ZrTiP2Cl2 (space group Pm) was studied in r2SCAN+D3(BJ) (remark: doubtful), where its electron effective mass equals 1.67 m_e. Within r2SCAN, a Ga dopant on a Li site (Ga(Li)) in LiSb (space group #123) (substituted fraction x = 1/16) (remark: doubtful) is found to have a N(E) within ~0.4 eV of EF of 0.338 states/eV per atom. Li₂AgSn(110) (space group #225) (film 9.2 angstroms in thickness) was studied in optB88-vdW, where its N(E) within ~0.2 eV of EF equals 0.402 states/eV per atom. TiSn₃S₄Se₄ (space group #8) was studied in r2SCAN, where its cell length a equals 12.64 Å, its length of lattice vector b equals 7.576 Å and its unit-cell edge length c equals 7.396 Å.